- Pd5AuAg2 in P2/m: OFR2 mean atomic volume 15.4 A^3/atom
- B4CO4 in I-4, pressure: 10 GPa: r²SCAN theoretical Eg (direct) 6.440 eV
- TaWMo2N4 in P-3m1, pressure: 6 GPa: r2SCAN+SOC mean atomic volume 10.0 A^3/atom
- Cd2BaP2 in I4/mmm: LDA mean atomic volume 23.0 A^3/atom
- GeAlSbSe in P3m1: r2SCAN+rVV10 mean atomic volume 27.7 A^3/atom
- Ta2Ag in I4/mmm: LAK DOS near EF (about ±0.2 eV) 0.576 states/eV per atom, average band velocity magnitude at EF 5.540 10⁵ m/s
- La4CuIn3 in Pmm2: PET-OMat-S (machine-learned potential) mean atomic volume 31.1 A^3/atom
- B5N2As3 in Imm2: HSE lowest zone-center optical phonon frequency (negative if imaginary) 156.0 cm⁻¹
- TiSiC2 in P-4m2, ε = +2.4% along [100], all other strain components zero: SCAN+rVV10 strain energy 7.173 meV/atom, uniaxial tensile stress (negative in compression) 8.324 GPa
- Nb2Te in P4/nmm: LDA theoretical energy gap 0.00 eV
- Zn5S4Te in I-4m2: rev-vdW-DF2 formation enthalpy -0.82 eV per atom
- Ni2AuCu in P4/mmm: r²SCAN DOS near EF (about ±0.2 eV) 0.849 states/eV per atom, average band velocity magnitude at EF 3.568 10⁵ m/s, spin polarisation near the Fermi level -64.33 %, largest on-site spin moment 0.598 μB